Calculated properties

Within OFR2, hexagonal B4 Sc1 Ta1 (P6/mmm, #191) (on the lattice of ScVB4) is found to have a calculated band gap Eg of 0.00 eV.
orthorhombic Fe2 Li3 Nb3 Os1 Sn3 (Imm2, #44) was studied in HSE06, where its volume per atom equals 14.6 Å³/atom.
rhombohedral Cr3 N2 (R-3m, #166) (-2.4% uniaxial strain along [1-100], other dimensions held) was studied in PBEsol (remark: without LO-TO splitting), where its highest optical phonon frequency at Γ equals 673 1/cm.
Within PET-MAD-S 1.6 (machine-learned potential), rhombohedral Au1 F6 K1 (R-3m, #166) (remark: without LO-TO splitting) is found to have a highest optical phonon frequency at Γ of 615 1/cm.
tetragonal Ca1 Co2 Si2 (I4/mmm, #139) (-2.4% biaxial strain in the (001) plane) was studied in BEEF-vdW, where its near-Fermi-level density of states (DOS, window half-width ≈ 0.2 eV) equals 0.418 states/eV per atom, its E_strained − E_unstrained equals 14.04 meV per atom and its average in-plane stress (tensile positive) equals -6.200 GPa.
Within HISS+SOC, rhombohedral Bi1 Br6 Li2 Na1 (R-3, #148) is found to have a calculated min. direct gap of 3.614 eV.
orthorhombic Mg1 Pd5 (Cmmm, #65) (+1.2% biaxial strain in the (001) plane) was studied in HSE06, where its calculated band gap Eg equals 0.00 eV.
hexagonal B2 Ir3 Sr1 (P6/mmm, #191) was studied in PET-OMat-S (machine-learned potential), where its elastic modulus C44 equals 116.7 GPa, its isotropic Poisson ratio (VRH) equals 0.253, its polycrystalline longitudinal sound velocity equals 5.304 km/s, its polycrystalline transverse sound velocity equals 3.051 km/s and its elastic Debye temperature θD equals 419.1 K.
Within Hartree-Fock+SOC, orthorhombic Ba1 O3 Sr2 (Immm, #71) is found to have an elastic Debye temperature θD of 383.4 K.
rhombohedral Se1 Te1 Zn2 (R3m, #160) was studied in PBEsol, where its volume per atom equals 25.1 Å³/atom.
Within mBEEF, trigonal Ag1 H6 Rb2 Rh1 (P-3m1, #164) is found to have a volume per atom of 16.9 Å³/atom.
In2Al2AsSb3 (R3m) (on the lattice of In2Al2PSb3) was studied in PBEsol, where its frequency of the lowest Γ-point optical mode (negative values denote imaginary frequencies) equals 26.26 1/cm.
Within PBEsol, orthorhombic Ba2 Cs1 O5 Ta1 (Immm, #71) (on the lattice of RbBa2TaO5) (remark: without LO-TO splitting) is found to have a highest optical phonon frequency at Γ of 674 1/cm.
Within PBEsol, rhombohedral Cl6 In2 La1 Na1 (R3, #146) is found to have an elastic modulus C44 of 6.12 GPa, an isotropic Poisson ratio (VRH) of 0.362, a polycrystalline longitudinal sound velocity of 2.588 km/s, a polycrystalline transverse sound velocity of 1.204 km/s and an elastic Debye temperature θD of 128.7 K.
SrMgO4 (C2) was studied in r2SCAN+D3(BJ)-ATM, where its volume per atom equals 12.1 Å³/atom.
hexagonal Ba1 Sn1 Zn1 (P63/mmc, #194) was studied in optB88-vdW, where its formation energy equals -0.61 eV atom⁻¹.
Within PBEsol, orthorhombic Pb1 Ta3 (Cmcm, #63) is found to have a near-Fermi-level density of states (DOS, window half-width ≈ 0.2 eV) of 0.587 states/eV per atom.
Within PBEsol, SrCaNiGa (R3m) is found to have a volume per atom of 28.4 Å³/atom.
Within PBEsol, tetragonal Ge1 Si3 Ta1 W1 (P4mm, #99) (-0.8% biaxial strain in the (100) plane) (remark: without LO-TO splitting) is found to have a highest optical phonon frequency at Γ of 394 1/cm.
Within MACE-MPA-0 (machine-learned potential), monoclinic Al1 In3 Sc2 Se6 (Cm, #8) is found to have a G_VRH of 17.82 GPa, a Young's modulus (Voigt–Reuss–Hill average) of 45.80 GPa, a largest normal-mode wavenumber at the simulation cell's Brillouin-zone center of 260.1 1/cm, an energy of mixing ΔE_mix (reference states: ScInSe2 and AlInSe2, both in space group R3m) of 17.07 meV per atom, an isotropic Poisson ratio (VRH) of 0.285 and a polycrystalline longitudinal sound velocity of 3.410 km/s.
Within r2SCAN, tetragonal Ga1 La3 Zn2 (P4/mmm, #123) (+1.5% biaxial strain in the (100) plane) is found to have a near-Fermi-level density of states (DOS, window half-width ≈ 0.2 eV) of 1.022 states/eV per atom, an E_strained − E_unstrained of 2.312 meV per atom and an average in-plane stress (tensile positive) of 0.982 GPa.
LaInF6 (Fm-3m) (-1% biaxial strain in the (001) plane) was studied in r2SCAN, where its volume per atom equals 21.0 Å³/atom.
tetragonal Al1 Cu1 Hg2 Se4 (I-42m, #121) was studied in TM, where its formation energy equals -0.32 eV atom⁻¹.
Within Hartree-Fock, trigonal Ga3 In3 N8 Sc2 (P3m1, #156) is found to have a volume per atom of 13.8 Å³/atom.
Zn5S2Se2Te (Imm2) was studied in M08-SO, where its calculated band gap Eg equals 3.64 eV.
Within GAM, trigonal Ir1 Li1 Se2 (P-3m1, #164) is found to have a hole eff. mass (directional harmonic avg.) of 0.899 m_e, a G_VRH of 31.28 GPa, a Young's modulus (Voigt–Reuss–Hill average) of 78.72 GPa, an elastic modulus C11 of 143.5 GPa and an elastic modulus C12 of 41.22 GPa.
tetragonal As1 O5 Ta1 (P4/nmm, #129) was studied in PBEsol, where its volume per atom equals 12.8 Å³/atom.
tetragonal SiS2 (I-42d, #122) (+0.8% biaxial strain in the (001) plane) was studied in r2SCAN, where its E_strained − E_unstrained equals 0.177 meV per atom and its average in-plane stress (tensile positive) equals 0.208 GPa.
Within SCAN, rhombohedral Ir1 Li1 S2 (R-3m, #166) (remark: doubtful: it includes the strain energy of another functional's geometry) is found to have a formation energy of -0.86 eV atom⁻¹.
In2Ga3As4Sb (R3m) was studied in PET-MAD-S 1.6 (machine-learned potential), where its volume per atom equals 26.3 Å³/atom.
Within PBEsol, AuRh3 (P-6m2) is found to have an elastic modulus C13 of 180.4 GPa, an elastic modulus C33 of 367.2 GPa, an elastic modulus C44 of 48.97 GPa, an isotropically averaged Drude plasma energy of 5.958 eV, a basal-plane Drude plasma energy ħω_p of 6.216 eV and a Drude plasma frequency for light polarized along c of 5.406 eV.
MgAg2SnS4 (I-42m) was studied in PBEsol, where its electron effective mass m* equals 0.11 m_e.